a free-standing (112) film of 8 cation layers cut from tetragonal (P42/nmc) Hf0.5Zr0.5O2, indexed on a 3.6 × 3.6 × 5.2 Å cell, Hf and Zr in alternate planes, with 1 × (O replaced by 2 F) on each face per 37 Å² cell
functional: r²SCAN+rVV10
remark: not checked against measurements; it may have no barrier to the lower form; only metastable; the k-mesh can miss a band edge
ionization energy of the surface with the higher vacuum level: 8.62 eV
ionization potential (IP) at the face with the lower vacuum level: 8.40 eV
EA (higher-vacuum-level surface): 4.15 eV
electron affinity relative to the lower of the film's two vacuum levels: 3.93 eV
computed energy gap (counting any surface states): 4.47 eV

unsupported 3-cation-layer (111) slab cleaved from ferroelectric o-HfO2 (Pca21), bulk P along [001], 4 surface oxygen per face per 45 Å² cell replaced, each by 2 fluorine atoms
functional: one-shot HSE06 on r²SCAN+rVV10 orbitals and geometries
remark: not checked against measurements; it may have no barrier to the lower form; only metastable; the k-mesh can miss a band edge
IE (positive polar face): 10.32 eV
ionization energy (IE) at the face with negative polarization charge: 10.96 eV
electron affinity of the positive polar surface: 3.79 eV
electron affinity E_vac − EC on the side with negative bound polarization charge: 4.44 eV
computed energy gap (counting any surface states): 6.53 eV